{"compound": "bare Ge(100) p(2×2) surface with tilted dimers", "system": "surface Ge atom (bonded to 4 Ge, and to Zr of the adsorbate; 1.7 Å below the adsorbate-free surface's top heavy atom) beside the adsorbed product of the step Zr(NMe2)4 → Zr(NMe2)3* + NMe2*, 0.78 nm⁻² coverage", "method": "PBEsol ΔSCF on r²SCAN+rVV10 geometries", "remark": "its lab check passed, but had no case like this; a 3p hole stands in for the 3d one; the product may have lower forms", "binding energy Eb of the germanium 3d5/2 level with respect to the vacuum level of the surface without adsorbates (calibrated to one measured line) [eV]": 33.77, "ΔBE(Ge 3d5/2) vs. the substrate peak [eV]": -0.05}